According to r2SCAN+D3(BJ)-ATM, Ti replacing Al (next to 1 As and 3 Sb) in Al$_4$PAsSb$_2$ [P3m1, No. 156] (1 of 36 replaced) (remark: doubtful: the run may have ended in a false, metastable or unconverged electronic or spin state) has a ΔE$_{sub}$ of 1.05 eV.
According to PET-OMat-S (machine-learned potential), Co replacing P in wurtzite-derived Zn$_2$PN$_3$ (1 of 6 replaced) has a ΔE$_{sub}$ of 4.64 eV.
At the PET-OMat-S (machine-learned potential) level, Ag replacing Cu (site 1 of 4) in Cu$_{10}$Sn$_3$ [P6$_3$/m, No. 176] (1 of 20 replaced) shows a ΔE$_{sub}$ of 0.09 eV.
At the SevenNet-l3i5 (machine-learned potential) level, vanadium replacing Ti (6-fold site) in Ti$_2$Ni [Fd-3m, No. 227] (1 of 16 replaced) shows a ΔE$_{sub}$ of 0.36 eV.
According to GGA-PBEsol, Sr replacing Ba in BaMnCO$_3$F$_2$ [P6$_3$/m, No. 176] (1 of 6 replaced) has a ΔE$_{sub}$ of 0.45 eV.
According to N12, Zn substituting for Na (site 2 of 2) in KNa2BiBr6 [R3] (1 in 6) has a ΔE$_{sub}$ of 3.23 eV.
According to DFT-LDA, Sr replacing Rb in RbTe [Pbam, No. 55] (1 of 16 replaced) (remark: doubtful: it includes the strain energy of another functional's geometry) has a ΔE$_{sub}$ of -0.66 eV.
At the PET-OMat-S (machine-learned potential) level, Cd replacing Zn in CuZnGaSe$_3$ [Cm, No. 8] (1 of 6 replaced) shows a ΔE$_{sub}$ of 0.29 eV.
At the HSE level, Ag replacing Pd in SrPdIn$_4$ [P2$_1$/m, No. 11] (1 of 4 replaced) (remark: doubtful) shows a ΔE$_{sub}$ of 1.39 eV.
At the GGA-PBEsol level, Sc replacing Hf in Hf$_2$GaAl$_3$ [R-3m, No. 166] (1 of 8 replaced) shows a ΔE$_{sub}$ of -0.19 eV.
At the DFT-LDA level, Au replacing W in tetragonal CaWO$_4$ (1 of 8 replaced) (remark: doubtful: it includes the strain energy of another functional's geometry) shows a ΔE$_{sub}$ of 13.46 eV.
At the r²SCAN level, P substituting for Sb in Sb2Se2Te [R-3m] (1 in 14) (remark: doubtful: it includes the strain energy of another functional's geometry) shows a ΔE$_{sub}$ of 0.62 eV.
At the r²SCAN level, Bi replacing Si in TiSi$_2$ [P3$_2$12, No. 153] (1 of 18 replaced) shows a ΔE$_{sub}$ of 2.11 eV.
At the PET-OMat-S (machine-learned potential) level, Mo replacing W in TiTa$_6$W [Pm-3, No. 200] (1 of 4 replaced) shows a ΔE$_{sub}$ of -0.02 eV.
According to GGA-PBEsol, Co replacing Pd in TiPd [P4/mmm, No. 123] (1 of 16 replaced) has a ΔE$_{sub}$ of 0.72 eV.
At the r²SCAN level, Ti replacing Cu in chalcopyrite CuAlSe$_2$ [I-42d, No. 122] (1 of 10 replaced) (remark: doubtful) shows a ΔE$_{sub}$ of 0.85 eV.
At the SevenNet-0 (machine-learned potential) level, Mo replacing Rh in Nb$_3$Rh [Pm-3n, No. 223] (1 of 8 replaced) shows a ΔE$_{sub}$ of 0.57 eV.
At the HSE level, Re replacing Nb in tetragonal LaNbO$_4$ (1 of 8 replaced) (remark: doubtful: it includes the strain energy of another functional's geometry) shows a ΔE$_{sub}$ of 5.64 eV.
At the r2SCAN+SOC level, Ag substituting for Pt (6-fold site) in Y6Pt13Ga4 [Im-3m] (1 in 26) (remark: doubtful: it includes the strain energy of another functional's geometry) shows a ΔE$_{sub}$ of 2.50 eV.
According to r²SCAN, Bi replacing Ti in perovskite LaTiO$_3$ [Pnma, No. 62] (1 of 8 replaced) has a ΔE$_{sub}$ of 7.49 eV.
According to r²SCAN, Cu replacing Pd (site 2 of 4) in LaY$_2$Pd$_9$ [P4/mmm, No. 123] (1 of 18 replaced) has a ΔE$_{sub}$ of 0.63 eV.
According to vdW-DF-C09, Ga substituting for Pt in Ti2RhPtCu2Al2 [P-4m2] (1 in 4) (remark: doubtful: it includes the strain energy of another functional's geometry) has a ΔE$_{sub}$ of 1.75 eV.
At the GGA-PBEsol level, I replacing Br in zinc-blende LiBr (1 of 27 replaced) shows a ΔE$_{sub}$ of 0.63 eV.
At the GGA-PBEsol level, Na substituting for Ta in Ta2GaC MAX phase [P63/mmc] (1 in 16) shows a ΔE$_{sub}$ of 2.85 eV.